First-principles data

At the r²SCAN on PBEsol geometries level, randomly distributed substitutional Zn on Ru sites in RuAl (Pm-3m, no. 221) (6% of Ru sites, equivalent to 2.8 per 100 total lattice sites) shows a DOS at E_F of 0.69 states/(eV atom).